compound; space group; case; theory; remark; result
Al₄SnSe₇; Pc, #7; point defect Sb_Sn; r2SCAN+rVV10 with HSE06 band edges; further charges may be stable; "zero-phonon energy for hole capture at a centre of charge -1 1.81 eV; structural relaxation energy after a defect of charge -1 captures a hole 0.81 eV; ⟨ħω⟩ (h⁺ capture, initial q = -1) 22 meV; classical activation energy for non-radiative capture of a hole by the defect with charge -1 0.31 eV; free-to-bound emission peak (radiative hole capture, initial q = -1) 1.00 eV; emission FWHM at 300 K for hole capture in charge state -1 0.49 eV"
strontium metagermanate; P1̄, #2; neutral point defect V_O, O-rich chemical potentials, position 2i, (x, y, z) = (0.04, 0.41, 0.4); r²SCAN; -; formation energy 3.5 eV
LaPdSbO₆; P312, #149; point defect Sb_Pd; HSE; further charges may be stable; "(+/0) donor level above the valence band 2.68 eV; (+/0) donor level below the conduction band 0.87 eV"
NbPS; Immm, #71; (001)-oriented surface, S termination above Nb; r²SCAN; -; vertical relaxation of surface sulfur (negative towards the centre of the slab) -0.28 Å
AgCu₂SbSe₄; I4̄2m, #121; (001)-oriented surface, half a layer of Cu termination above 2 Se; r²SCAN; -; tensile surface stress τ averaged over in-plane directions 0.1 N/m
Mg₆MnS₈; Fm3̄m, #225; (110)-oriented surface, half a layer of S termination above half a layer of Mg, half a layer of S and Mg₂MnS₄; r²SCAN; -; γ_surf 0.8 J/m²
Ta₅B₂P; I4/mcm, #140; (101)-oriented surface, half a layer of P termination above Ta; r²SCAN; -; tensile surface stress τ averaged over in-plane directions 3.2 N/m
alpha-zinc pyrovanadate; -; point defect v_V; r2SCAN with HSE06 band edges; further charges may be stable; "(2-/3-) triple acceptor level above the valence band 3.13 eV; (2-/3-) triple acceptor level below the conduction band 0.90 eV; (3-/5-) transition level above the valence band 3.55 eV; (3-/5-) transition level below the conduction band 0.49 eV"
Tm2Ti2O7; Fd-3m; Ti on Tm's site, in the growth that favours it most; r2SCAN with HSE06 band edges; further charges may be stable; "E_form at the VBM (q = +1) -2.36 eV; E_form at the VBM (q = 0) 1.08 eV; E_form at the VBM (q = -1) 4.76 eV; E_form at the VBM (q = -3) 12.04 eV"
AgInTeSe; I2₁2₁2₁, #24; (110)-oriented surface, AgInTe₂ termination above AgInSe₂, from the bulk band edges; r2SCAN+rVV10; -; ionization potential (IP) 5.4 eV
KZnAs; P6₃/mmc, #194; (112̄4)-oriented surface, KZnAs termination above KZnAs, from the bulk band edges; r2SCAN+rVV10; -; conduction band minimum below the vacuum level 2.7 eV
La2W3O12; C2/c; -; r²SCAN; -; "shortest W–O bond length 1.75 Å; shortest La–O bond length 2.43 Å"